Calculated properties

DFT-r2SCAN predicts that a titanium dopant on a zirconium site (Ti$_\text{Zr}$) in ZnPd$_{9}$Zr$_{2}$ (P4/mmm, #123) (1-in-4 replacement) has a substitution energy of 0.82 eV.

HSE12 predicts that a (001)-oriented slab of PbLiCsSe$_{2}$ (thickness: approx. 10 Å, indexing: ordered cell, substitution: Tl for outermost Cs) has a theoretical direct gap E$_{g}$,dir of 1.882 eV.